Computed values

At the HSE06 hybrid DFT level, In2Al8As5Sb5 in P1, No. 1 shows a calculated largest eigenvalue gap in the neighborhood of the Fermi level of 0.999 eV and a calculated E_LUMO − E_HOMO of 0.999 eV. According to HISS, Ag8Sn3(100) in C2/m, No. 12 (13.6 Å film) has an E_vac − EF of 4.20 eV. At the DFT (PBEsol) level, Ti2BN(100) in Cmcm, No. 63 (4.7 Å film) shows a surface energy per unit area of 3.27 J/m^2. At the HISS level, the (100) surface of Co2Pt4Ni3 in C2/m (12.2 Å film) shows a net magnetization of 1.04 Bohr magnetons per atom. At the r2SCAN+rVV10 level, TiMnPtAl(110) in F-43m, No. 216 (8.5 Å film) shows a VBM depth below vacuum of 4.76 eV. At the r2SCAN meta-GGA level, Mg2Rh5NiB2 in P4/mbm shows a D(E) averaged from about 0.4 eV below to about 0.4 eV above EF of 0.480 states/eV per atom, a spin polarization around the Fermi energy of -22.31 % and a maximum atom-resolved spin moment of 0.983 μB. At the r2SCAN+SOC level, the (11-20) surface of Sc4Au2CuGa in R-3m (11.7 Å film) shows a calculated E_gap of 0.00 eV. According to WC, Rb2AgCoCl6(10-10) in P-3m1, No. 164 (11.8 Å film) has a CBM depth below vacuum of 3.83 eV.